First-principles data

With rev-vdW-DF2, we obtain for bond cleavage in MoNF* yielding MoN* and F* on the Mo/N-terminated (001) facet of β-phase Mo2N a d(Mo–F) at the transition state for the bond being cleaved of 2.85 angstrom, a magnitude of the imaginary vibrational wavenumber at the saddle point, slab kept rigid of 54 cm^-1, a net Bader charge on the adsorbate in the activated complex of -1.17 e and a zero-point energy correction to the forward activation energy of -0.04 eV.
Calculations on intact adsorbed GaMe3 on AlN(0001) with NH2 (θ = 3/4) and NH3 (θ = 1/4) coadsorbed on separate top-layer Al atoms (coverage 1.00 per nm²) with r2SCAN on r2SCAN+rVV10 geometries (remark: the slab has an unscreened polarization field) yield a vacuum-level shift upon adsorption (vs. the adsorbate-free surface) of 0.86 eV.
With optB88-vdW//rev-vdW-DF2, we obtain for SiN(ads) on Si-terminated MoSi2(112), tetragonal phase (remark: the same calculation in rev-vdW-DF2 missed its lab check; the surface itself rearranges) an E_form (ref. NH3(g), SiH4(g), H2(g)) of -0.35 eV.
With HSE06 on r2SCAN geometries, we obtain for an O atom (bonded to 1 In, 2 Ga and 1 Zn at 2.00 to 2.13 Å) in a-In–Ga–Zn–O with cation ratio In:Ga:Zn = 4:2:3 (defect-free, quenched sample 4) (remark: such values missed their lab check; a learned potential made the glass) an electric quadrupole coupling constant C_Q of the O-17 nucleus of 1.16 MHz.